Calculations on the cleavage of the Al–Sb bond by HBr in water for the Al(OH)2(H2O)-SbH2 cluster model of AlSb (microsolvated by 3 additional H2O, c(preassociated etchant) = 1 mol/L, entering ligand first adds to the metal center) with PBE0-D3(BJ)/SMD//B3LYP-D4 (remark: this method missed its lab check; the metal has fewer neighbors than in many solids, so may react far more easily than its film; the metal may hold too few waters; ωB97M-V's barriers on metals are below measured ones) yield an activation free energy at 25 °C (largest rise from the reactants or any earlier minimum) of 44.1 kJ/mol and a log10 of the reaction rate per bond in 1/s from the Eyring equation at 25 °C with the preassociated etchant complex at 1 M of 5.1. Calculations on the reaction N-H* + Hf(MeCp)2Me2 → N-Hf(MeCp)2Me* + CH4 (Hf(MeCp)2Me2 = dimethylbis(methylcyclopentadienyl)hafnium) on amorphous Si3N4 with 4.3 NH2 and 4.3 NH per nm² (2.33 nm² cell) with r²SCAN+rVV10 (remark: this method missed its lab check on barriers; its edge-sharing tetrahedra may be unusually reactive; one patch of a glass that a learned potential made; the slab has a lower form) yield a ΔE‡ (from the adsorbed state) of 1.01 eV and a transition-state level, with the zero of energy at the separated reactants of 0.11 eV. With RPBE, we obtain for interstitial H at the coincidence interface of B20 CoSi(001) with Ta-terminated WC-type TaN(0001) (1 solute per 1.54 nm², 8:21 surface unit cell match, twist angle 0°, TaN strain -0.5% and -1.5%) (remark: not checked against measurements; an idealized interface, with no sites tried inside the TaN; the interface was relaxed in a higher electronic state) a ΔE_seg for the preferred segregation site, vs an interstitial site in bulk CoSi (<0 = bound) of -0.85 eV. With DFT (PBEsol), we obtain for randomly placed Si vacancies in TiSi (Pnma) (6.2 per 100 lattice sites, or 12% of the Si sites) a shortest Si–Si distance of 2.34 Å, a minimum Si–Ti nearest-neighbor distance of 2.48 Å and a shortest Ti–Ti distance of 2.96 Å. Calculations on the gas-phase dissociative ionization e⁻ + SnMe3(CH2SiMe3) → SnMe3⁺ + CH2SiMe3 + 2 e⁻ with PBE0-D3(BJ)//ωB97X-D3(BJ) (remark: not checked against measurements) yield a thermodynamic threshold energy at 0 K of 9.23 eV. Calculations on a Zn atom (bonded to 4 O; 3.54 Å from the defect) at interstitial H (charge +1; as a hydroxyl; nearest metals Zn at 2.5 Å, In at 2.6 Å, Zn at 2.6 Å, Zn at 2.6 Å and Zn at 2.6 Å) in amorphous In-Zn oxide (In:Zn = 1:3) with HSE06 on r²SCAN geometries (remark: such values missed their lab check; a learned potential made the glass) yield an electric quadrupole interaction constant C_Q(⁶⁷Zn) of 17.8 MHz. With DFT (PBEsol), we obtain for polar orthorhombic (Pca21) Hf0.5Zr0.5O2 with Zn on 3.12% of the cation sites and compensating vacancies on 1.56% of the O sites ((001) film at 0% biaxial strain, one quasi-random Zr16Hf15ZnO63 cell, single domain, axis 1 the long one and 3 along the polarization as counted from fluorite) (remark: not checked against measurements) a piezoelectric charge constant d33,f of a clamped film, perpendicular to the film plane of -3.57 pm/V. Calculations on the reaction O-H* + O-InMe2* → (O)2InMe* + CH4 (later ligand exchange; following O-H* + InMe3 → O-InMe2* + CH4; the grafted In is bonded to one O of the surface) on amorphous SiO2 with an areal OH density of 4.1 groups/nm² (surface supercell of 1.45 nm²) with rev-vdW-DF2//r²SCAN+rVV10 (remark: not checked against measurements; one patch of a glass that a learned potential made) yield a reaction energy including product desorption of -0.11 eV and an energy of reaction to the adsorbed products (desorption not included) of 0.05 eV. Calculations on the reaction Rh(Cp)* → Rh* + (Cp)* on Rh(111) with rev-vdW-DF2 (remark: this method puts whole depositions too far uphill) yield a reaction energy at infinite separation of the adsorbed species of 0.07 eV. Calculations on a Ga atom (bonded to 4 O; 3.19 Å from the defect) at an O vacancy holding two H (charge 0; as two H on metals; the missing O was bonded to 2 In and 1 Ga; nearest metals Ga at 1.7 Å, In at 2.0 Å, In at 2.4 Å, Ga at 3.3 Å and Zn at 3.8 Å) in InGaZnO4 (amorphous, low density, 4.75 g/cm³) with LAK on r²SCAN geometries (remark: such values missed their lab check; a learned potential made the glass) yield a ⁷¹Ga NMR quadrupolar coupling parameter C_Q of 11.5 MHz. With PBEsol (partly with r²SCAN force constants) + T-matrix and Boltzmann transport, we obtain for N on Si's site in diamond cubic Si (Fd-3m) (charge -1, N relaxed off the site, no free-carrier scattering, 1e20 defects/cm³) (remark: the same calculation in r2SCAN missed its lab check on dopants that give free carriers; from a small supercell, whose images affect the defect strongly; sensitive to a small gap between the defect's levels) a lattice thermal conductivity at 300 K with defect scattering from the mass difference only of 122 W/(m K) and a κ_lat at 300 K with the defect modeled as a pure force-constant perturbation of 51.7 W/(m K). With rev-vdW-DF2 on r²SCAN+rVV10 geometries, we obtain for one NO molecule in Si42C10O64 model of amorphous silicon oxycarbide containing 9 at.% carbon and no hydrogen (at the limiting aperture of a single model cell, centered 2.82 Å from the closest atom of the undeformed glass, with a nearest contact of 2.87 Å from diffusant N to network O) (remark: not checked against measurements; the glass is a bond-switching model; the search can miss sites where the gas takes an electron or reacts; what the saddle joins is unconfirmed; the top is approximate, as no saddle converged) a permeation energy barrier ΔE_perm (top of the easiest pathway through the glass, with the free gas as zero) of -0.14 eV and a migration barrier from the lowest-energy site to the highest saddle point on the most favorable path through the glass of 0.19 eV. Calculations on the reaction Ti(CH3CH(CH3)OH)(CH3CH(CH3)O)3(NH2)* → Ti(CH3CH(CH3)O)3(NH2)* + CH3CH(CH3)OH* on N/Ti-terminated TiN(100) with r²SCAN+rVV10//rev-vdW-DF2 (remark: this method puts whole depositions too far uphill) yield a reaction energy at infinite separation of the adsorbed species of -0.28 eV. Calculations on dissociative electron ionisation of an isolated IrF3Cl molecule giving neutral IrF3, Cl⁺ and 2 outgoing electrons with PBE0-D3(BJ)//ωB97X-D3(BJ) (remark: not checked against measurements) yield a thermodynamic threshold energy at 0 K of 15.99 eV. With CCSD(T)//ωB97X-D3(BJ), we obtain for dissociative electron ionisation of an isolated ZnClI molecule into ZnI⁺, atomic chlorine and 2 outgoing electrons (remark: not checked against measurements) a thermodynamic threshold energy at 0 K of 12.64 eV. With ωB97X-D3(BJ), we obtain for gaseous GaH3(py)⁺ (doublet, cation of: trihydrido(pyridine)gallium) a maximum Hirshfeld spin population on a single terminal H atom bonded to the central Ga of 0.33 and a Hirshfeld spin population on the pyridine ligand of 0.02.